When SrNiCu (space group P-6m2) is calculated with DFT (r2SCAN), the mean ε2 over 800–2500 nm (interband only, no Drude term) is 16.

When W5Cr (space group Cmmm) is calculated with DFT (r2SCAN), the mean ε2 over 800–2500 nm (interband only, no Drude term) is 44.

When ZrCo6Ge6 (space group Immm) is calculated with DFT (r2SCAN), the mean ε2 over 800–2500 nm (interband only, no Drude term) is 29.

When TiNiP2 (space group P4/nmm) is calculated with DFT (r2SCAN), the mean ε2 over 800–2500 nm (interband only, no Drude term) is 42.

We ran DFT (r2SCAN) on Mo2CuGa5 (space group Cmmm) and found that its mean ε2 over 800–2500 nm (interband only, no Drude term) is 10.

We ran DFT (r2SCAN) on CaAg8Zn2 (space group C2/m) and found that its mean ε2 over 800–2500 nm (interband only, no Drude term) is 48.

We ran DFT (r2SCAN) on β-AuSe (space group C2/m) and found that its mean ε2 over 800–2500 nm (interband only, no Drude term) is 5.0.

When Sc2TaRu3 (space group Cmmm) is calculated with DFT (r2SCAN), the mean ε2 over 800–2500 nm (interband only, no Drude term) is 14.

When Ho2Pt (space group Pnma) is calculated with DFT (r2SCAN), the mean ε2 over 800–2500 nm (interband only, no Drude term) is 28.

When Sc4Ag3Ga (space group R-3m) is calculated with DFT (r2SCAN), the mean ε2 over 800–2500 nm (interband only, no Drude term) is 12.

When MnFe6Ge (space group P-6m2) is calculated with DFT (r2SCAN), the mean ε2 over 800–2500 nm (interband only, no Drude term) is 42.

We ran DFT (r2SCAN) on Pt3GeSi2 (space group P21/m) and found that its mean ε2 over 800–2500 nm (interband only, no Drude term) is 32.